formula  case  theory  remark  result
AlH(CH3)2 adsorbed on Al-terminated Al3Ta(110) precovered with 7.2 Br per nm²  1.4 nm² cell  RPBE//rev-vdW-DF2  the same calculation in rev-vdW-DF2 missed its lab check on clean surfaces; the surface itself rearranges; the layer rearranges into a lower form than its reference; may include a further rebuilding of the surface  adsorption energy (negative if bound) -0.35 eV
surface-fluorinated ($\bar{1}$11)-oriented monoclinic HfO$_2$ (fluorine areal density 18.3 nm⁻²)  C atom (bonded to 3 H and C; one of 6 alike) of intact adsorbed SiH2(NHtBu)2, coverage = 0.76/nm2  r²SCAN+rVV10  the surface is metastable, as it has a lower form; a bond of the surface opens  bond length C-H 1.09 Å; bond length C-C 1.53 Å; height above the adsorbate-free surface's top heavy atom 2.0 Å